Simulation summary

Formula & Symmetry & Theory & 3d orbital population per Fe atom (occupied states) & Band center ε_3d − E_F of occupied Fe states [eV] & 3d orbital population per Zn atom (occupied states) & Band center ε_3d − E_F of occupied Zn states [eV] & 5s orbital population per Sb atom (occupied states) & Band center ε_5s − E_F of occupied Sb states [eV] \\
\hline
FeZnSb₂ & P3̄m1, trigonal & r2SCAN meta-GGA & 6.8 & -2.96 & 10 & -7.79 & 1.8 & -9.72 \\